Task: estimate the DFT (r2SCAN) result for NbW2Mo3 (C2/m, no. 12).
Answer: cell length a 10.07 Å, b-axis length 3.176 Å, c-axis lattice parameter 6.364 Å, crystal density 12.89 g/cm3, average distance from each atom to its closest neighbor 2.734 Å and β angle of the conventional unit cell 108.7 °

Task: estimate the DFT (PBEsol) result for Ga substituting for Al in wurtzite AlN (P63mc) (1 in 18).
Answer: cell length a 3.117 Å, c-axis lattice parameter 4.997 Å, average of the 4 shortest interatomic distances from the doping site 1.943 Å and relative change in volume per atom 0.490 %

Q: What does DFT (PBEsol) give for Sc2In3AlN6 (P3m1, no. 156)?
A: The cell length a is 3.181 Å and the c-axis lattice parameter is 15.55 Å.

Q: What does DFT (PBEsol) give for AuCu2Sn (Cmcm, no. 63)?
A: The cell length a is 5.852 Å, the b-axis length is 9.571 Å, the c-axis lattice parameter is 4.409 Å, the crystal density is 11.91 g/cm3, the average distance from each atom to its closest neighbor is 2.683 Å and the minimum interatomic distance is 2.649 Å.